First-principles data

At the B3LYP-D4/C-PCM with 12 explicit outer waters level, the monocation [Sn(C5H7O2)(H2O)2]⁺ in water solution (seesaw, singlet, ligand bound by 2 carbonyl O; ligand, in any protonation state: acetylacetonate) shows a mean bond length from Sn to the ligand's carbonyl O of 2.194 Å, a mean Sn–O(H2O) bond length of 2.513 Å, a number of hydrogen bonds accepted from the solute by outer-shell water molecules of 4 and a number of hydrogen bonds accepted from outer-sphere water molecules of 3.